## hydrogen-terminated silicon (110) with one Si-H bond per top-layer atom, etch step (*Si)(*SiH)2SiI + HI(g) → (*SiH)2SiI2 + *SiH (HI breaking the Si-Si back bond), 1.25 nm² slab model
r2SCAN+rVV10 results
change in outward dipole moment per cell from the initial surface to the transition state: -0.26 e Å
charge q on the reacting I at the TS geometry by Hirshfeld partitioning: 0.01 e
charge q on the reacting H at the TS geometry by Hirshfeld partitioning: -0.03 e
dipole change Δμ per cell along the outward surface normal (adsorbed-product state minus starting surface): -0.11 e Å